{"compound": "Ga-Zn-O in the amorphous phase (Ga:Zn at. ratio 5:1)", "system": "O atom (bonded to 3 Ga; 3.00 Å from the defect) at interstitial H (charge +1; as a hydroxyl; nearest metals Ga at 2.4 Å, Ga at 2.4 Å, Ga at 2.8 Å, Ga at 3.0 Å and Ga at 3.1 Å)", "method": "r²SCAN", "remark": "such values missed their lab check; a learned potential made the glass", "C_Q(¹⁷O) [MHz]": 4.04, "η_Q": 0.69}
{"compound": "In-Zn-O in the amorphous phase (In:Zn at. ratio 1:3)", "system": "O atom (bonded to 1 In and 3 Zn; to 1 In and 2 Zn without the defect; 3.52 Å from the defect) at interstitial H (charge -1; as a hydroxyl; nearest metals Zn at 2.2 Å, Zn at 2.4 Å, Zn at 2.5 Å, Zn at 2.5 Å and Zn at 2.6 Å)", "method": "HSE06 on r2SCAN geometries", "remark": "such values missed their lab check; a learned potential made the glass; it may ionize in a larger cell; metals trap two of the electrons, and in HSE06 such forms are almost never as stable as charge +1", "C_Q(¹⁷O) [MHz]": -2.61}
{"compound": "amorphous In-Ga oxide (In:Ga = 1:5)", "system": "O atom (bonded to 3 Ga; 3.26 Å from the defect) at an O vacancy holding one H (charge +1; as H on metal; the missing O was bonded to 1 In and 2 Ga; nearest metals Ga at 2.0 Å, In at 2.1 Å, Ga at 3.0 Å, Ga at 3.1 Å and Ga at 3.6 Å)", "method": "HSE06 on r2SCAN geometries", "remark": "such values missed their lab check; a learned potential made the glass", "C_Q(¹⁷O) [MHz]": 5.72}
{"compound": "amorphous indium gallium zinc oxide with an atomic ratio of In:Ga:Zn = 3:1:1", "system": "O atom (bonded to 3 In and 1 Zn at 2.00 to 2.26 Å), defect-free, melt-quenched sample 6", "method": "HSE06 on r2SCAN geometries", "remark": "such values missed their lab check; a learned potential made the glass", "C_Q(¹⁷O) [MHz]": 4.00}
{"compound": "amorphous In-Ga oxide (In:Ga = 3:1)", "system": "O atom (bonded to 5 In; to 4 In without the defect; 3.02 Å from the defect) at an O vacancy holding one H (charge -1; as H on metal; the missing O was bonded to 3 In and 1 Ga; nearest metals Ga at 1.7 Å, In at 1.9 Å, In at 2.4 Å, In at 2.5 Å and In at 3.6 Å)", "method": "r²SCAN", "remark": "such values missed their lab check; a learned potential made the glass; it may ionize in a larger cell; metals trap two of the electrons, and in HSE06 such forms are almost never as stable as charge +1", "C_Q(¹⁷O) [MHz]": 2.19, "η_Q": 0.87}
{"compound": "amorphous indium gallium zinc oxide with an atomic ratio of In:Ga:Zn = 10:1:1", "system": "O atom (bonded to 3 In; 3.04 Å from the defect) at an O vacancy (charge +2; the missing O was bonded to 4 In; nearest metals In at 2.3 Å, In at 2.5 Å, In at 2.5 Å, In at 3.1 Å and In at 3.6 Å)", "method": "HSE06 on r2SCAN geometries", "remark": "such values missed their lab check; a learned potential made the glass", "C_Q(¹⁷O) [MHz]": 4.90}
{"compound": "amorphous indium gallium zinc oxide with an atomic ratio of In:Ga:Zn = 2:1:1", "system": "O atom (bonded to 1 In, 1 Ga and 2 Zn; to 1 In, 1 Ga and 1 Zn without the defect; 3.56 Å from the defect) at interstitial H (charge -1; as H on metal; nearest metals Ga at 1.6 Å, In at 2.6 Å, Ga at 2.7 Å, Zn at 2.7 Å and Ga at 2.8 Å)", "method": "LAK on r2SCAN geometries", "remark": "such values missed their lab check; a learned potential made the glass; usually not the lowest form at this charge", "C_Q(¹⁷O) [MHz]": -2.05}
{"compound": "amorphous InGaZnO4 (cooled at 3 K/ps)", "system": "O atom (bonded to 1 In, 1 Ga and 2 Zn; 3.04 Å from the defect) at an O vacancy (charge +2; the missing O was bonded to 2 In and 2 Zn; nearest metals Zn at 2.1 Å, In at 2.2 Å, In at 2.3 Å, Zn at 2.5 Å and Ga at 2.7 Å)", "method": "LAK on r2SCAN geometries", "remark": "such values missed their lab check; a learned potential made the glass; includes a lasting rearrangement of the glass", "C_Q(¹⁷O) [MHz]": -3.14}
{"compound": "amorphous In-Zn oxide (In:Zn = 1:5)", "system": "O atom (bonded to 1 In and 3 Zn at 1.98 to 2.13 Å) (the higher in coupling of 2 such), defect-free, quenched sample 6", "method": "HSE06 on r2SCAN geometries", "remark": "such values missed their lab check; a learned potential made the glass", "C_Q(¹⁷O) [MHz]": 3.38}
{"compound": "In-Ga-O in the amorphous phase (In:Ga at. ratio 1:2)", "system": "O atom (bonded to 1 In and 2 Ga; 3.06 Å from the defect) at an O vacancy (charge +2; the missing O was bonded to 2 Ga; nearest metals Ga at 1.9 Å, Ga at 2.7 Å, Ga at 2.8 Å, In at 2.8 Å and Ga at 3.1 Å)", "method": "HSE06 on r2SCAN geometries", "remark": "such values missed their lab check; a learned potential made the glass", "C_Q(¹⁷O) [MHz]": 4.97}
{"compound": "amorphous indium gallium zinc oxide with an atomic ratio of In:Ga:Zn = 1:4:1", "system": "O atom (bonded to 1 In and 2 Ga at 1.85 to 2.09 Å), defect-free, melt-quenched sample 3", "method": "r²SCAN", "remark": "such values missed their lab check; a learned potential made the glass", "C_Q(¹⁷O) [MHz]": 5.58, "η_Q": 0.53}
{"compound": "amorphous indium gallium zinc oxide with an atomic ratio of In:Ga:Zn = 2:3:1", "system": "O atom (bonded to 1 In and 2 Ga at 1.88 to 2.21 Å), defect-free, melt-quenched sample 6", "method": "HSE06 on r2SCAN geometries", "remark": "such values missed their lab check; a learned potential made the glass", "C_Q(¹⁷O) [MHz]": 4.71}
{"compound": "In-Zn-O in the amorphous phase (In:Zn at. ratio 1:1)", "system": "O atom (bonded to 2 In and 2 Zn; 3.49 Å from the defect) at an O vacancy (charge 0; the missing O was bonded to 1 In and 3 Zn; nearest metals In at 1.5 Å, Zn at 1.9 Å, Zn at 2.2 Å, Zn at 2.9 Å and Zn at 3.3 Å)", "method": "r²SCAN", "remark": "such values missed their lab check; a learned potential made the glass", "C_Q(¹⁷O) [MHz]": -3.55, "η_Q": 0.08}
{"compound": "amorphous indium gallium zinc oxide with an atomic ratio of In:Ga:Zn = 2:1:2", "system": "O atom (bonded to 2 In and 1 Ga at 1.84 to 2.17 Å), defect-free, melt-quenched sample 5", "method": "r²SCAN", "remark": "such values missed their lab check; a learned potential made the glass", "C_Q(¹⁷O) [MHz]": 5.57, "η_Q": 0.52}
{"compound": "In-Zn-O in the amorphous phase (In:Zn at. ratio 2:1)", "system": "O atom (bonded to 3 In and 1 Zn at 2.09 to 2.21 Å), defect-free, melt-quenched sample 5", "method": "r²SCAN", "remark": "such values missed their lab check; a learned potential made the glass", "C_Q(¹⁷O) [MHz]": 2.53, "η_Q": 0.36}
{"compound": "amorphous indium gallium zinc oxide with an atomic ratio of In:Ga:Zn = 5:1:3", "system": "O atom (bonded to 3 In; 3.56 Å from the defect) at an O vacancy holding one H (charge -1; as H on metal; the missing O was bonded to 2 In and 2 Zn; nearest metals In at 1.7 Å, In at 2.0 Å, Zn at 2.3 Å, Zn at 2.9 Å and Ga at 3.6 Å)", "method": "HSE06 on r2SCAN geometries", "remark": "such values missed their lab check; a learned potential made the glass; it may ionize in a larger cell; metals trap two of the electrons, and in HSE06 such forms are almost never as stable as charge +1", "C_Q(¹⁷O) [MHz]": 4.73}
{"compound": "amorphous indium gallium zinc oxide with an atomic ratio of In:Ga:Zn = 5:1:6", "system": "O atom (bonded to 2 In and 2 Zn; 3.63 Å from the defect) at an O vacancy with one H 3.3 Å away (charge -1; as H on metal; the missing O was bonded to 2 In and 2 Zn; the metals nearest to the vacant site are In at 1.6 Å, Zn at 1.8 Å, Zn at 2.0 Å, Zn at 2.3 Å and Zn at 3.6 Å)", "method": "LAK on r2SCAN geometries", "remark": "such values missed their lab check; a learned potential made the glass; it may ionize in a larger cell; metals trap two of the electrons, and in HSE06 such forms are almost never as stable as charge +1", "C_Q(¹⁷O) [MHz]": 1.98}
{"compound": "In-Zn-O in the amorphous phase (In:Zn at. ratio 1:2)", "system": "O atom (bonded to 1 In and 3 Zn at 1.91 to 2.26 Å), defect-free, melt-quenched sample 5", "method": "HSE06 on r2SCAN geometries", "remark": "such values missed their lab check; a learned potential made the glass", "C_Q(¹⁷O) [MHz]": -1.58}
{"compound": "amorphous Ga-Zn oxide (Ga:Zn = 2:1)", "system": "O atom (bonded to 3 Ga; 2.60 Å from the defect) at interstitial H (charge -1; as H on metal; nearest metals Zn at 1.7 Å, Ga at 1.7 Å, Ga at 3.2 Å, Ga at 3.3 Å and Ga at 3.4 Å)", "method": "LAK on r2SCAN geometries", "remark": "such values missed their lab check; a learned potential made the glass; usually not the lowest form at this charge; includes a lasting rearrangement of the glass", "C_Q(¹⁷O) [MHz]": 5.41}
{"compound": "amorphous indium gallium zinc oxide with an atomic ratio of In:Ga:Zn = 2:1:3", "system": "O atom (bonded to 2 Ga and 1 Zn at 1.84 to 2.15 Å), defect-free, melt-quenched sample 3", "method": "r²SCAN", "remark": "such values missed their lab check; a learned potential made the glass", "C_Q(¹⁷O) [MHz]": -4.29, "η_Q": 0.57}
{"compound": "amorphous In-Ga-Zn oxide (In:Ga:Zn = 3:2:1)", "system": "O atom (bonded to 1 Ga and 2 Zn; to 1 In, 1 Ga and 2 Zn without the defect; 2.84 Å from the defect) at an O vacancy holding one H (charge -1; as H on metal; the missing O was bonded to 1 In, 1 Ga and 2 Zn; nearest metals Ga at 1.8 Å, Zn at 2.1 Å, In at 2.4 Å, Zn at 2.7 Å and Ga at 3.2 Å)", "method": "HSE06 on r2SCAN geometries", "remark": "such values missed their lab check; a learned potential made the glass; it may ionize in a larger cell; metals trap two of the electrons, and in HSE06 such forms are almost never as stable as charge +1", "C_Q(¹⁷O) [MHz]": 2.57}
{"compound": "Ga-Zn-O in the amorphous phase (Ga:Zn at. ratio 1:1)", "system": "O atom (bonded to 2 Ga and 1 Zn; to 2 Ga and 2 Zn without the defect; 3.03 Å from the defect) at an O vacancy (charge +2; the missing O was bonded to 1 Ga and 3 Zn; nearest metals Ga at 2.1 Å, Zn at 2.7 Å, Zn at 2.8 Å, Zn at 2.9 Å and Ga at 3.2 Å)", "method": "LAK on r2SCAN geometries", "remark": "such values missed their lab check; a learned potential made the glass; includes a lasting rearrangement of the glass", "C_Q(¹⁷O) [MHz]": 5.60}
{"compound": "amorphous-phase Ga2O3", "system": "O atom (bonded to 3 Ga at 1.82 to 1.95 Å), defect-free, melt-quenched sample 5", "method": "HSE06 on r2SCAN geometries", "remark": "such values missed their lab check; a learned potential made the glass", "C_Q(¹⁷O) [MHz]": 6.72}
{"compound": "amorphous In-Ga-Zn oxide (In:Ga:Zn = 1:3:6)", "system": "O atom (bonded to 1 Ga and 2 Zn; 3.31 Å from the defect) at interstitial H (charge -1; as a hydroxyl; nearest metals Zn at 2.4 Å, Ga at 2.4 Å, Zn at 2.5 Å, Zn at 2.6 Å and Ga at 2.6 Å)", "method": "r²SCAN", "remark": "such values missed their lab check; a learned potential made the glass; metals trap two of the electrons, and in HSE06 such forms are almost never as stable as charge +1; includes a lasting rearrangement of the glass", "C_Q(¹⁷O) [MHz]": 4.12, "η_Q": 0.24}